Simulation summary

Compound, Space group, Case, Functional, Remark, Result
Rh3Zr2Hf, "Immm, No. 71", "(001) surface, 14.9 Å film", DFT-PBEsol, -, E_vac − EF 3.94 eV
SrPbZn2O2S2, P3m1, -, TASK, -, electron effective mass 0.34 m0
Sn3AlAu4Sr2, "P-4m2, No. 115", "Eu dopant on a Sr site, 1 in 6", DFT-PBEsol, -, DOS near EF (about ±0.4 eV) 0.576 states/eV per atom; spin polarisation in the vicinity of the Fermi level 32.65 %; net magnetic moment of the simulation cell (spin only) 6.891 Bohr magnetons; maximum local spin moment 6.827 Bohr magnetons
CaFe2Si2, I4/mmm, "neutral Fe vacancy, 25-atom cell", DFT-PBEsol, -, DOS near EF (about ±0.4 eV) 0.853 states/eV per atom; spin polarisation in the vicinity of the Fermi level -33.42 %; net magnetic moment of the simulation cell (spin only) 6.56 Bohr magnetons; maximum local spin moment 0.934 Bohr magnetons
BaH2TeO2F4, "Pmn21, No. 31", "Al dopant on a Te site, 1 in 4", DFT-PBEsol, -, net magnetic moment of the simulation cell (spin only) 1 Bohr magnetons; maximum local spin moment 0.160 Bohr magnetons
La4Zn4Si3Ge, Imm2, -, DFT-r2SCAN, -, DOS near EF (about ±0.4 eV) 0.558 states/eV per atom; G_VRH 61.28 GPa; Hill Young's modulus EH 146.6 GPa; mixing energy relative to LaZnSi and LaZnGe in the P63/mmc structure -0.221 meV per atom; Hill-averaged Poisson ratio 0.196; longitudinal wave velocity of the polycrystalline aggregate 5.222 km/s
Sn3Ge2, "Cm, No. 8", -, DFT (LDA), -, DOS near EF (about ±0.4 eV) 0.449 states/eV per atom; G_VRH 30.34 GPa; Hill Young's modulus EH 78.58 GPa; Hill-averaged Poisson ratio 0.295
NiAs-type CoS, -, "(10-10) surface, 14.3 Å film", r2SCAN+rVV10, -, DOS near EF (about ±0.2 eV) 0.691 states/eV per atom
AuMoV2, "P4/mmm, No. 123", "Zn dopant on an Au site, 1 in 8", DFT-HSE06, -, ΔE_sub -0.12 eV
Al2SiS, "I-42d, No. 122", -, DFT-HSE06, -, theoretical band gap Eg 1.75 eV
CrCs2F6, "Fm-3m, No. 225", "(110) surface, 12.6 Å film", N12-SX, -, ionization potential (IP) 8.36 eV
Bi4PdRh, "P4/mmm, No. 123", -, DFT-PBEsol, -, volume per atom 24.9 A^3/atom
Al4RhEuSi2, "P4/mmm, No. 123", "Pd dopant on a Rh site, 1 in 4", DFT-HSE06, doubtful: it includes the strain energy of another functional's geometry, ΔE_sub 0.78 eV
Ba3Pt7Ga2, C2/m, "(100) surface, 4.6 Å film", DFT-r2SCAN, -, average nearest-neighbor distance 2.688 Å; distance between the top and bottom atomic planes of the slab 3.502 Å; separation of the closest pair of atoms 2.434 Å
Co6WNb, "P-6m2, No. 187", "neutral C in an interstitial position, 24-atom cell", DFT-PBEsol, -, max. displacement of host atoms 0.101 Å
Fe3Mn, "P4/mmm, No. 123", -, DFT (LDA), -, total magnetic moment per atom 1.72 Bohr magnetons per atom
TaAs2, I4/mmm, "(101) surface, 9.5 Å film", DFT-HSE06, doubtful: it includes the strain energy of another functional's geometry, surface energy 0.66 J/m^2
ZnCoSc, "P31m, No. 157", "Pt dopant on a Co site (next to 6 Sc and 3 Zn), 1 in 9", r2SCAN+rVV10, -, DOS near EF (about ±0.4 eV) 0.720 states/eV per atom
zircon-type CrNdO4, -, -, SOGGA, -, theoretical band gap Eg 0.00 eV
Sn3AlZn4SrBa, "I212121, No. 24", -, DFT-r2SCAN, -, ρ 6.042 g/cc; average nearest-neighbor distance 2.868 Å; unit-cell edge length a 6.447 Å; unit cell dimension b 6.450 Å; length of lattice vector c 22.99 Å; mean nearest-neighbour (NN) distance of barium for a coordination number of 16 3.582 Å
Rb3KAg2P2, Pm, "neutral K-on-Rb antisite (site 1 of 3), 32-atom cell, from the pure elements", BLYP, doubtful: it includes the strain energy of another functional's geometry, E_f -0.18 eV
CrW, "P4/nmm, No. 129", -, BLYP, -, DOS near EF (about ±0.2 eV) 0.604 states/eV per atom; avg. Fermi velocity vF 3.823 10⁵ m/s
BaNiAuP, P4/nmm, "(101) surface, 11.0 Å film", DFT-PBEsol, -, surface energy 0.78 J/m^2
Sn2Pb3S4Se, "I4mm, No. 107", "(110) surface, 11.7 Å film", DFT-r2SCAN, -, theoretical minimum vertical band gap 0.939 eV